Compound; Space group; Functional; Electron effective mass in the ab plane [m_e]; Electron effective mass along the c axis [m_e]
double half-Heusler Ti2Ni2InSb; -; r2SCAN; 0.93; 0.88
Cs2ThI5Cl; I4mm; r2SCAN+rVV10; 1.1; 9.7